Formula & Case & Theory & Remark & Nuclear quadrupole coupling constant C_Q of ¹⁷O [MHz] & Asymmetry parameter η of the electric field gradient tensor \\
\hline
a-InGaZnO$_{4}$ (cooling rate 3 K/ps) & O atom (bonded to 3 In and 1 Ga; 3.87 Å from the defect) at an O vacancy (charge +2; the missing O was bonded to 2 In, 1 Ga and 1 Zn; nearest metals Zn at 2.0 Å, In at 2.4 Å, Ga at 2.6 Å, In at 2.8 Å and Zn at 3.2 Å) & DFT (r2SCAN) & such values missed their lab check; a learned potential made the glass & -2.76 & 0.41 \\